[TASK] O vacancy in the near-interface region of crystalline monoclinic HfO2(001) on amorphous SiO2, 0.7 Å into the monoclinic HfO2 from interface 1 (remark: one site in one model; the same calculation in HSE06 missed its lab check): trap level E_t(+2/+1) above E_V of monoclinic HfO2 = 3.54 eV, trap level E_t(+1/0) above E_V of monoclinic HfO2 = 4.19 eV